{"compound": "Ca₂MnRuO₆", "space_group": "C2/m", "method": "r2SCAN+U", "magnetization M [μB per atom]": 0.1}
{"compound": "MgCdS₂", "space_group": "P1", "method": "r2SCAN shifted to the HSE06 gap", "absorption threshold for vertical transitions at α = 1 μm⁻¹ [eV]": 3.06, "calculated excess of the optical onset over the energy gap [eV]": 0.10, "absorption threshold for vertical transitions at α = 10 μm⁻¹ [eV]": 4.06, "α_direct at λ = 589 nm [per μm]": 0.00, "η_max of an ideal 0.5 μm thick solar cell (direct transitions only) [%]": 4.0}
{"compound": "CaLa₄Pt₄", "space_group": "I4/m", "method": "r²SCAN", "real part of the dielectric constant at a wavelength of 633 nm": -7.8, "Im(ε) at 633 nm": 12}
{"compound": "Cu3Au-type Pt₃Cd", "method": "r²SCAN", "K0 [GPa]": 211}
{"compound": "Sr₂PtTeO₆", "space_group": "C2/m", "method": "r²SCAN", "band gap Eg neglecting spin-orbit coupling (r2SCAN) [eV]": 2.01}
{"compound": "CsMnZrF₇", "space_group": "Cmcm", "method": "r2SCAN+U", "mean atomic volume [A^3/atom]": 16}
{"compound": "Ba2InNbO6", "space_group": "Fm-3m", "method": "r²SCAN", "elastic constant C11 [GPa]": 274, "elastic constant C12 [GPa]": 98.1, "elastic constant C44 [GPa]": 87.0}
{"compound": "Hf₆CuAl₂", "space_group": "P6̄2m", "method": "r²SCAN", "copper electric field gradient (Vzz) [×10²¹ V/m²]": 6.28, "EFG asymmetry (Cu)": 0.00, "absolute value of the nuclear quadrupole coupling constant of copper [MHz]": 33.4, "highest ν_NQR(Cu) [MHz]": 16.7, "aluminum electric field gradient (Vzz) [×10²¹ V/m²]": 3.25, "EFG asymmetry (Al)": 0.00}